First-principles data

RPBE + transition-state theory with a kT/h prefactor run on Si dangling bond with mixed back-bonding (two C, one N) near nitrided-SiO2-covered 4H-SiC(11-20), 0.6 Å into the 4H-SiC from interface 1, total charge 0, reaction: Si-F + H2O → Si-OH + HF (remark: one path at one site in one model; an end point may not be fully relaxed; the reactants have a lower arrangement; not checked against measurements) finished: log₁₀ of the forward reaction rate (s⁻¹) including zero-point energy at 125 °C = 0.5, log₁₀ of the forward reaction rate (s⁻¹) including zero-point energy at 400 °C = 5.8
HSE06 + transition-state theory with a kT/h prefactor run on interfacial Si dangling bond with two Si and one O neighbours at SiO2 on Si0.75Ge0.25(001) coherently strained to Si, 0.7 Å into the Si0.75Ge0.25 from interface 2, total charge 0, reaction: Si-H + H′2 → Si-H′ + HH′ (remark: one path at one site in one model; this method missed its lab check) finished: log₁₀ of the forward reaction rate (s⁻¹) including zero-point energy at 125 °C = -4.5, log₁₀ of the forward reaction rate (s⁻¹) including zero-point energy at 400 °C = 2.8